We ran DFT-PBE on the (110) Ti₂MoAl surface in #225 (4.4 Å film) and found that its density of states within about 0.2 eV of the Fermi level is 1.540 states/eV per atom.
When a film, in (0001) orientation, of Ag (about 7 Å thick, with Cu for the outermost Ag) is calculated with DFT (LDA), the density of states within about 0.2 eV of the Fermi level is 0.354 states/eV per atom.